Computed values

When Cs2PuAs2O6 (No. 12) is calculated with r²SCAN+rVV10 shifted to the HSE06 gap, the long-wavelength refractive index is 1.92, the optical permittivity ε_opt is 3.70, the refractive index n (λ = 589 nm) is 2.01, the long-wavelength refractive-index anisotropy is 0.179, the birefringence Δn at 589 nm is 0.234 and the absorption threshold for vertical transitions at α = 1 μm⁻¹ is 2.72 eV.

We ran r2SCAN meta-GGA on CaSc2Zn9 (R-3m) and found that its electronic density of states at the Fermi level N(E_F) is 0.51 per eV per atom.

When the cesium zinc indium chloride CsZn2InCl8 (No. 148) is calculated with r²SCAN+rVV10, the CBM effective mass is 0.77 m₀.

When intermetallic BaMn2Bi2 (No. 139) is calculated with r²SCAN+rVV10, the CBM effective mass is 0.40 m₀.

We ran r2SCAN meta-GGA on the magnesium platinum germanide Mg2Pt3Ge (No. 194) and found that its bulk modulus B is 158 GPa.

When VFe4Au (F-43m) is calculated with r2SCAN meta-GGA, the mean net atomic charge of V from Bader analysis is 1.03 e, the mean net atomic charge of Fe from Bader analysis is -0.02 e and the mean net atomic charge of Au from Bader analysis is -0.96 e.

We ran r2SCAN meta-GGA on the cesium americium molybdenum oxide CsAmMo2O8 (No. 49) and found that its energy above the hull (EAH) is 0.0 meV/atom, its cohesive energy (E_coh) is 5.58 eV/atom, its density is 5.75 g/cm³ and its formation enthalpy with spin-orbit coupling is -2.519 eV/atom.

When NaP3O8 (No. 12) is calculated with r²SCAN shifted to the HSE06 gap, the long-wavelength refractive index is 1.61, the optical permittivity ε_opt is 2.61, the refractive index n (λ = 589 nm) is 1.63, the long-wavelength refractive-index anisotropy is 0.037, the birefringence Δn at 589 nm is 0.038 and the Abbe coefficient is 83.

We ran HSE06 hybrid DFT on the barium gold plutonium telluride BaAuPuTe3 (No. 63) and found that its calculated band-gap energy is 1.04 eV.

When K2Pt(CN)4Br2 (No. 14) is calculated with r2SCAN meta-GGA, the B/G is 1.81, the speed of sound (longitudinal) is 2.75 km/s, the transverse speed of sound is 1.55 km/s, the average sound speed v_avg is 1.72 km/s, the Debye temperature is 187 K and the amorphous limit of the lattice thermal conductivity is 0.43 W m-1 K-1.

When the francium potassium silver antimonide Fr3K2AgSb2 (No. 166) is calculated with r²SCAN+rVV10, the energy above the hull (EAH) is 0.0 meV/atom, the density is 5.45 g/cm³ and the formation enthalpy with spin-orbit coupling is -0.525 eV/atom.

When MgCoBO4 (No. 62) is calculated with r²SCAN with spin–orbit coupling, the r2SCAN E_g w/ SOC is 2.12 eV.

We ran r2SCAN meta-GGA on the calcium copper fluoride CaCu2F8 (No. 97) and found that its C11 is 42.4 GPa, its C12 is 39.8 GPa, its C13 is 27.4 GPa, its C33 is 82.3 GPa, its C44 is 2.4 GPa and its C66 is 25.9 GPa.

We ran r²SCAN+rVV10 on C31H32BrN3O3 (P1) and found that its electron m* at 9° relative to [10−1] is 12 m₀ and its electron m* at 5° relative to [101] is 26 m₀.

When Ag5SF5 (No. 12) is calculated with r2SCAN meta-GGA, the imaginary part of the interband dielectric function at 3 eV is 0.61 and the imaginary part of the interband dielectric function at 5 eV is 2.6.

We ran r²SCAN shifted to the HSE06 gap on BaNpO2(PO4)·H2O (P21/c) and found that its long-wavelength refractive index is 1.72, its optical permittivity ε_opt is 2.96, its refractive index n (λ = 589 nm) is 1.74, its long-wavelength refractive-index anisotropy is 0.165, its birefringence Δn at 589 nm is 0.170 and its Abbe coefficient is 59.

When the sodium thallium gallium bromide Na2Tl3GaBr6 (No. 12) is calculated with HSE06 hybrid DFT, the calculated band-gap energy is 2.65 eV.

When Y3Au4 (R-3) is calculated with r2SCAN meta-GGA, the average volume per atom is 22.3 Å³/atom.

When the terbium zirconium antimonide TbZrSb (No. 139) is calculated with r²SCAN+rVV10, the principal component of the electric field gradient at the zirconium site is -1.20 ×10²¹ V/m², the EFG asymmetry (Zr) is 0.06, the size of the Zr NMR quadrupolar coupling C_Q is 5.12 MHz, the highest zero-field quadrupole resonance frequency of the Zr nuclei is 1.54 MHz, the principal component of the electric field gradient at the antimony site is 2.19 ×10²¹ V/m² and the EFG asymmetry (Sb) is 0.00.

We ran r²SCAN+rVV10 on C5H10N2O5 (C2/c) and found that its density-of-states mass of conduction electrons is 6.8 m₀, its effective DOS N_c (T = 300 K) is 4.5e+20 per cm³, its CB1–CB2 separation is 0.05 eV, its effective mass of a hole (m*_h) is 19 m₀, its hole DOS mass m_dh is 17 m₀ and its N_v at room temperature is 1.8e+21 per cm³.

When intermetallic Au2Be (No. 139) is calculated with r2SCAN meta-GGA, the imaginary part of the interband dielectric function at 3 eV is 5.3 and the imaginary part of the interband dielectric function at 5 eV is 6.2.

We ran HSE06 hybrid DFT on MnAlO(PO4) (No. 14) and found that its largest unsigned sphere-projected magnetic moment among manganese sites is 4.24 Bohr magnetons.

We ran r2SCAN meta-GGA on the zirconium nickel silicide ZrNi2Si2 (No. 129) (remark: metallic, and in good metals electrons carry most of the heat) and found that its B/G is 2.44, its speed of sound (longitudinal) is 6.67 km/s, its transverse speed of sound is 3.44 km/s, its average sound speed v_avg is 3.85 km/s, its Debye temperature is 481 K and its amorphous limit of the lattice thermal conductivity is 1.3 W m-1 K-1.

When the calcium actinium molybdenum oxide CaAcMo2O8 (No. 82) is calculated with r²SCAN+U, the ab-plane effective electron mass is 2.0 m₀ and the electron mass parallel to the c-axis is 4.5 m₀.